Calculations on FeNi$_9$Pd$_2$ (P4/mmm, no. 123) with PBEsol yield a reflectance at 589 nm of 71.81 %, a refractive index at 589 nm of 2.232, an extinction coefficient at 589 nm of 4.607, a refractive index at 193 nm of 1.060 and an extinction coefficient at 193 nm of 1.888.

Calculations on Cr$_3$NiAl$_4$ (P4/mmm, no. 123) with r2SCAN yield a reflectance at 589 nm of 48.40 %, a refractive index at 589 nm of 3.152, an extinction coefficient at 589 nm of 2.682, a refractive index at 193 nm of 2.263 and an extinction coefficient at 193 nm of 2.193.

Calculations on Hf3Pb (Pm-3m) with PBEsol yield a reflectance at 589 nm of 48.60 %, a refractive index at 589 nm of 2.992, an extinction coefficient at 589 nm of 2.710, a refractive index at 193 nm of 1.504 and an extinction coefficient at 193 nm of 2.752.

With PBEsol, we obtain for Zr$_3$NbTi$_2$Ge$_4$ (Amm2, no. 38) ((100) biaxial strain, ε = -1.6%) a reflectance at 589 nm of 50.47 %, a refractive index at 589 nm of 3.499, an extinction coefficient at 589 nm of 2.831, a refractive index at 193 nm of 2.158 and an extinction coefficient at 193 nm of 2.763.

With LDA, we obtain for Ag$_{2}$SSnTe$_{3}$Zn (Cm) ((001)-plane biaxial strain: +2%) a reflectance at 589 nm of 28.69 %, a refractive index at 589 nm of 3.091, an extinction coefficient at 589 nm of 0.776, a refractive index at 193 nm of 1.454 and an extinction coefficient at 193 nm of 2.085.

With LC-ωPBE, we obtain for NaHSe (sodium hydrogen selenide) (P4/nmm, no. 129) (lattice fixed to that of NaHS) a reflectance at 589 nm of 5.518 %, a refractive index at 589 nm of 1.614, an extinction coefficient at 589 nm of 0.000, a refractive index at 193 nm of 1.740 and an extinction coefficient at 193 nm of 0.000.

With r²SCAN-L, we obtain for W$_2$AlInSe$_8$ (Cm, no. 8) a reflectance at 589 nm of 39.02 %, a refractive index at 589 nm of 2.752, an extinction coefficient at 589 nm of 1.993, a refractive index at 193 nm of 1.773 and an extinction coefficient at 193 nm of 1.977.

With HSE06, we obtain for Mn3MoO6 (R-3) (remark: doubtful: the result may have an error that comes from the set-up or the analysis) a reflectance at 589 nm of 44.68 %, a refractive index at 589 nm of 2.449 and an extinction coefficient at 589 nm of 2.411.

Calculations on Ga2AlB2N5 (Imm2) (+5.4% shear strain between [010] and [001]) with HSE06+BSE yield a reflectance at 589 nm of 15.96 % and a refractive index at 589 nm of 2.331.

With PBEsol, we obtain for YLuN2 (P-3m1) a reflectance at 589 nm of 28.85 %, a refractive index at 589 nm of 2.876, a refractive index at 193 nm of 2.434 and an extinction coefficient at 193 nm of 1.193.

Calculations on Ge4NdRh6 (P-6m2) (P = 16 GPa) with SG4 yield a reflectance at 589 nm of 53.06 %, a refractive index at 193 nm of 1.964 and an extinction coefficient at 193 nm of 1.931.

With TM, we obtain for CuPdCo$_2$O$_4$ (P2/m, no. 10) a reflectance at 589 nm of 37.96 %, an extinction coefficient at 589 nm of 1.844, a refractive index at 193 nm of 1.600 and an extinction coefficient at 193 nm of 1.877.

With PBEsol, we obtain for V3GaC (Cmcm) (at 6 GPa) (remark: doubtful: two programs disagree under PBEsol) a reflectance at 589 nm of 49.11 %, an extinction coefficient at 589 nm of 2.727 and an extinction coefficient at 193 nm of 2.159.

Calculations on alpha-TiAu (+3% biaxial strain in (110), no Poisson relaxation) with r²SCAN+rVV10 yield a reflectance at 589 nm of 57.96 %, a refractive index at 589 nm of 3.042, an extinction coefficient at 589 nm of 3.551, a refractive index at 193 nm of 1.441 and an extinction coefficient at 193 nm of 2.489.

With WC, we obtain for PbSn$_2$ZnTe$_4$ (Pmm2, no. 25) a reflectance at 589 nm of 66.67 %, a refractive index at 589 nm of 4.096, an extinction coefficient at 589 nm of 4.815, a refractive index at 193 nm of 1.232 and an extinction coefficient at 193 nm of 2.004.

Calculations on Sb$_2$Te$_3$ (antimony(III) telluride) (I4$_1$md, no. 109) with v2-sregTM yield a reflectance at 589 nm of 57.09 %, a refractive index at 589 nm of 4.811, an extinction coefficient at 589 nm of 3.329, a refractive index at 193 nm of 1.002 and an extinction coefficient at 193 nm of 1.777. Experimentally, Sb2Te3 (trigonal, R-3m) has a refractive index of 9.